First-principles data

Si(CH<sub>3</sub>)<sub>3</sub>(N(C(CH<sub>3</sub>)(NCH<sub>3</sub>))(CH<sub>3</sub>))* on Ni(111) by rev-vdW-DF2 -> shortest N-Ni distance (adsorbate N, surface Ni) 1.93 Å, shortest C-Ni distance (adsorbate C, surface Ni) 1.96 Å, d<sub>max</sub>(C-N) within the adsorbate 1.50 Å, C–C bond distance in the adsorbate 1.52 Å, d(N–Si) in the adsorbate 1.86 Å, d<sub>max</sub>(Si-C) within the adsorbate 1.89 Å